Simulation summary

* InGaZnO4 (amorphous, quench rate = 270 K/ps), Zn atom (bonded to 5 O at 1.94 to 2.31 Å), defect-free, quenched sample 8: r²SCAN (remark: such values missed their lab check; a learned potential made the glass; the sign means little, as η is near 1) electric quadrupole interaction constant C_Q(⁶⁷Zn) -18.9 MHz, asymmetry parameter of the nuclear quadrupole interaction 0.94
* amorphous mixed oxide of indium, gallium and zinc in the atomic proportions 1:3:6, Zn atom (bonded to 4 O; 3.97 Å from the defect) at interstitial H (charge -1; as H on metal; nearest metals Ga at 1.6 Å, Zn at 2.1 Å, In at 2.7 Å, Zn at 3.2 Å and Ga at 3.3 Å): HSE06 on r2SCAN geometries (remark: such values missed their lab check; a learned potential made the glass; usually not the lowest form at this charge; includes a lasting rearrangement of the glass) electric quadrupole interaction constant C_Q(⁶⁷Zn) -15.7 MHz
* a-InZnO (In:Zn = 1:5), Zn atom (bonded to 5 O; 3.23 Å from the defect) at interstitial H (charge +1; as a hydroxyl; nearest metals Zn at 2.4 Å, Zn at 2.4 Å, Zn at 2.4 Å, Zn at 2.5 Å and Zn at 2.5 Å): r²SCAN (remark: such values missed their lab check; a learned potential made the glass) electric quadrupole interaction constant C_Q(⁶⁷Zn) 17.8 MHz, asymmetry parameter of the nuclear quadrupole interaction 0.56
* amorphous In-Ga-Zn oxide (In:Ga:Zn = 1:1:4), Zn atom (bonded to 4 O at 1.90 to 2.03 Å) (the lower in coupling of 2 such), defect-free, quenched sample 3: r2SCAN with semicore states (remark: such values missed their lab check; a learned potential made the glass; the sign means little, as η is near 1) electric quadrupole interaction constant C_Q(⁶⁷Zn) -20.3 MHz
* amorphous mixed oxide of indium, gallium and zinc in the atomic proportions 1:2:1, Zn atom (bonded to 4 O at 1.90 to 2.14 Å), defect-free, quenched sample 3: HSE06 on r2SCAN geometries (remark: such values missed their lab check; a learned potential made the glass; the sign means little, as η is near 1) electric quadrupole interaction constant C_Q(⁶⁷Zn) -26.1 MHz
* a-InZnO (In:Zn = 1:3), Zn atom (bonded to 3 O; 2.12 Å from the defect) at an O vacancy (charge 0; the missing O was bonded to 2 In and 2 Zn; nearest metals In at 1.4 Å, Zn at 2.1 Å, In at 2.7 Å, Zn at 3.2 Å and Zn at 3.3 Å): LAK on r2SCAN geometries (remark: such values missed their lab check; a learned potential made the glass; includes a lasting rearrangement of the glass) electric quadrupole interaction constant C_Q(⁶⁷Zn) -14.7 MHz
* amorphous In-Ga-Zn oxide (In:Ga:Zn = 5:1:6), Zn atom (bonded to 5 O; to 4 O without the defect; 3.94 Å from the defect) at interstitial H (charge -1; as a hydroxyl; nearest metals Zn at 2.4 Å, Zn at 2.5 Å, In at 2.5 Å, Zn at 2.5 Å and In at 2.9 Å): LAK on r2SCAN geometries (remark: such values missed their lab check; a learned potential made the glass; metals trap two of the electrons, and in HSE06 such forms are almost never as stable as charge +1; includes a lasting rearrangement of the glass) electric quadrupole interaction constant C_Q(⁶⁷Zn) 8.9 MHz